rev-vdW-DF2 gives trippkeite CuAs2O4 (biaxially strained by +1.5% in the (110) plane) (remark: doubtful) a hole mass (harmonic mean over directions) of 2.986 m_e.
r2SCAN predicts that trigonal Zn3MgSeTe3 in P3m1 (with the lattice vectors of MgCd3SeTe3) has a hole mass (harmonic mean over directions) of 0.278 m_e.
r2SCAN predicts that double perovskite NbLaCa2O6 has a hole mass (harmonic mean over directions) of 3.165 m_e.
AM05 gives tetragonal beryllium cadmium sulfide BeCd3S4 in I-42m (uniaxial [110] strain of -1%) a hole mass (harmonic mean over directions) of 0.397 m_e.
r2SCAN gives tetragonal sodium titanium tungsten nitride Na2TiWN4 in I-4 (remark: doubtful) a hole mass (harmonic mean over directions) of 1.599 m_e.
PBEsol gives monoclinic Be3Cd5S7Te in Cm a hole mass (harmonic mean over directions) of 0.509 m_e.
HSE06 gives tetragonal MgB2O4 in I4/m (remark: doubtful) a hole mass (harmonic mean over directions) of 3.658 m_e.
vdW-DF-cx gives cubic BiSrPbSbO6 in F-43m a hole mass (harmonic mean over directions) of 0.706 m_e.
r2SCAN predicts that rhombohedral lithium lanthanum iron oxide LiLa2FeO6 in R-3 (+1.5% uniaxial deformation along [0001], cell otherwise fixed) (remark: not the ground state; doubtful) has a hole mass (harmonic mean over directions) of 2.830 m_e.
rVV10 gives CHN5O3 in Cc (-1.6% uniaxial strain along [001]) (remark: doubtful) a hole mass (harmonic mean over directions) of 4.231 m_e.
MVS gives tetragonal Ga2CuSbS2 in I-4m2 (remark: doubtful: the gap is so narrow that the bands may be inverted) a hole mass (harmonic mean over directions) of 0.283 m_e.
PBEsol gives trigonal lanthanum lithium cadmium arsenide LaLiCdAs2 in P3m1 (biaxially strained by +1.5% in the (0001) plane) a hole mass (harmonic mean over directions) of 0.231 m_e, an energy relative to the unstrained cell of 3.623 meV/atom and a mean in-plane stress, positive in tension of 1.674 GPa.
N12 gives tetragonal CClN in I4mm (remark: doubtful) a hole mass (harmonic mean over directions) of 2.006 m_e.
TPSS predicts that rhombohedral sodium lithium rhodium selenide NaLi2Rh3Se6 in R-3 (with the lattice vectors of NaLi2Rh3S6) has a hole mass (harmonic mean over directions) of 1.515 m_e.
r2SCAN+D3(BJ) predicts that orthorhombic SeO2 in Pmc2_1 (biaxially strained by +2% in the (010) plane) has a hole mass (harmonic mean over directions) of 2.283 m_e, a median energy of the optical transitions of 7.200 eV, an energy relative to the unstrained cell of 2.271 meV/atom and a mean in-plane stress, positive in tension of 1.534 GPa.
r2SCAN+D3(BJ) gives tetragonal CO2 in P4_2/mnm (under an applied pressure of 2 GPa) (remark: doubtful: two programs disagree under rVV10) a hole mass (harmonic mean over directions) of 2.418 m_e.
r2SCAN predicts that triclinic Cd3PbSe2S2 in P1 (ordered P1 structure with 68% unlike-atom pairs) has a hole mass (harmonic mean over directions) of 0.814 m_e.
r2SCAN+rVV10 gives trigonal tin tungsten oxide SnW2O8 in P-3m1 a hole mass (harmonic mean over directions) of 2.717 m_e.
r2SCAN-L predicts that BaZrTi2O7 in C2 (remark: doubtful) has a hole mass (harmonic mean over directions) of 3.166 m_e.
EV93 gives Zn2Mg3S4Se in R3m a hole mass (harmonic mean over directions) of 0.756 m_e.
PBEsol gives tetragonal silver niobium oxide Ag3NbO4 in I-42m (remark: doubtful: the gap is so narrow that the bands may be inverted) a hole mass (harmonic mean over directions) of 1.631 m_e.
HSE06+D3(BJ) predicts that triclinic C2H2BClF3N in P-1 (under an applied pressure of 1 GPa) (remark: doubtful) has a hole mass (harmonic mean over directions) of 4.686 m_e.
PBEsol+D3(BJ) gives orthorhombic Al2PAs in Pmn2_1 (uniaxial [010] strain of -2.4%) a hole mass (harmonic mean over directions) of 0.374 m_e.
rVV10 predicts that monoclinic C4H21NO6 in P2_1/m (under an applied pressure of 0.5 GPa) (remark: doubtful: two programs disagree under rVV10) has a hole mass (harmonic mean over directions) of 4.323 m_e.
rev-vdW-DF2 gives monoclinic Si8H19AlCl2N2 in P2_1 a hole mass (harmonic mean over directions) of 2.626 m_e.
GLLB-SC predicts that hexagonal magnesium cadmium zinc selenide MgCdZnSe3 in P6_3mc has a hole mass (harmonic mean over directions) of 0.538 m_e.
GAM predicts that monoclinic Zn4SbP3Br4 in Cm has a hole mass (harmonic mean over directions) of 0.403 m_e.
PBEsol+D3(BJ) gives cubic sodium silver aluminum fluoride NaAg2AlF6 in Fm-3m (under an applied pressure of 3 GPa) a hole mass (harmonic mean over directions) of 3.337 m_e.
PBEsol gives rhombohedral Ba2KO6Br in R-3 (remark: doubtful) a hole mass (harmonic mean over directions) of 4.191 m_e.
PBEsol predicts that tetragonal lead cadmium sulfide Pb6CdS7 in I4/mmm has a hole mass (harmonic mean over directions) of 0.181 m_e.
r2SCAN+D3(BJ) predicts that monoclinic Se3Te2 in Cc (biaxially strained by +1.2% in the (001) plane) has a hole mass (harmonic mean over directions) of 0.839 m_e.
r2SCAN+D4 gives triclinic C5H7N11O6 in P-1 (under an applied pressure of 1 GPa) (remark: doubtful) a hole mass (harmonic mean over directions) of 8.099 m_e.